DFT results

Calculations on niobium iron antimonide (NbFeSb) (space group P63mc, no. 186) (no spin) with r2SCAN yield an enthalpy of formation of -0.02 eV/atom.
Calculations on CuMoSe2 (space group Cm, no. 8) with r2SCAN yield an enthalpy of formation of -0.36 eV/atom.
With r2SCAN, we obtain for Na2NpO4 (space group Cmmm) an enthalpy of formation of -2.63 eV/atom. In experiments on Na2NpO4 (α, Pbam), the formation enthalpy is -1763.8 kJ/mol, or -2.6115 eV/atom (298.15 K).
Calculations on hypochlorous acid (HClO) (space group P212121, no. 19) with rev-vdW-DF2 yield an enthalpy of formation of -0.45 eV/atom.